First-principles data

Task: estimate the DFT-r2SCAN result for the (001) surface of Zr5Te (C2/m).
Answer: electron work function 3.7 eV

Task: estimate the DFT-r2SCAN result for the (001) surface of MoCr₂C (Cmcm) (no spin).
Answer: electron work function 4.2 eV

Task: estimate the r2SCAN+rVV10 result for the (101̄) surface of Bi₃TeS₆ (P2₁/m).
Answer: electron work function 5.3 eV

Task: estimate the DFT-r2SCAN result for the (170) surface of DyCoCd (Cmcm).
Answer: electron work function 3.7 eV